## amorphous Ga2O3 (a-Ga2O3), O atom (bonded to 3 Ga; 3.64 Å from the defect) at interstitial H (charge -1; as a hydroxyl; nearest metals Ga at 2.3 Å, Ga at 2.5 Å, Ga at 2.7 Å, Ga at 2.8 Å and Ga at 3.0 Å)
r2SCAN results
remark: such values missed their lab check; a learned potential made the glass; metals trap two of the electrons; includes a lasting rearrangement of the glass
quadrupole coupling C_Q of ¹⁷O: 6.14 MHz
field-gradient asymmetry η: 0.25